{"formula": "bare Ru(0001) slab", "case": "reaction [C4H4S]* + Ru(tmm)(CO)3 → [C4H4S]Ru(tmm)(CO)2* + CO (Ru(tmm)(CO)3 = tricarbonyl(trimethylenemethane)ruthenium) at a full inhibitor layer of thiophene (bound by thiophene → C4H4S*; 2.5 per nm²), less one molecule per cell,, A = 1.57 nm² per cell", "xc": "r2SCAN+rVV10", "Bader charge of the reacting S atom at the transition state [e]": -0.18, "Bader charge of the reacting Ru atom at the transition state [e]": 0.73, "Bader charge of the reacting C atom at the transition state [e]": 0.73}
{"formula": "clean TiN(100)", "case": "reaction C4H9S* + H2O → BuSH + OH* at a full inhibitor layer of butanethiol (bound by BuSH → C4H9S* + ½ H2; 5.6 per nm²), A = 1.78 nm² per cell", "xc": "r2SCAN+rVV10", "Bader charge of the reacting S atom at the transition state [e]": -0.40, "Bader charge of the reacting O atom at the transition state [e]": -1.20, "Bader charge of the reacting H atom at the transition state [e]": 0.39}
{"formula": "amorphous Al2O3 with 7.2 OH per nm²", "case": "reaction C8H17S* → C8H16 + SH* at a full inhibitor layer of 1-octanethiol (bound by OctSH + OH* → C8H17S* + H2O; 4.5 per nm²), 1.11 nm² cell", "xc": "r2SCAN+rVV10", "remark": "one patch of a glass that a learned potential made; the slab has a lower form", "Bader charge of the reacting S atom at the transition state [e]": -1.41, "Bader charge of the reacting H atom at the transition state [e]": 0.23}